Simulation summary

Task: estimate the GGA-PBE result for Cd2SnGeO6 (R3).
Answer: electron effective mass 0.16 m_e

Q: What does rev-vdW-DF2 give for trigonal Zr<sub>3</sub>Si<sub>3</sub>C<sub>4</sub>Ge<sub>2</sub> (P3m1)?
A: The crystal density is 4.797 g/cm³, the mean nearest-neighbor separation is 2.102 angstrom, the cell length a is 3.340 angstrom, the lattice parameter c is 19.75 angstrom and the average distance from the Zr site to the atoms in its nearest-neighbour shell is 2.135 angstrom.